{"formula": "Cu4SiP8", "sg": "I41/a", "case": "(100) surface, ending in P over Cu", "xc": "DFT-r2SCAN", "filled surface-state level above E_v [eV]": 0.26, "E_CBM − E_SS (lowest unoccupied surface state) [eV]": 0.70, "direction-averaged surface stress (tensile positive) [N/m]": 0.3}
{"formula": "(001)-oriented ordered Hf0.5Ti0.5O2 surface", "sg": "I4_1/a", "case": "terminated by 2 O, with HfTi beneath", "xc": "DFT-r2SCAN", "filled surface-state level above E_v [eV]": 0.24, "direction-averaged surface stress (tensile positive) [N/m]": 3.3}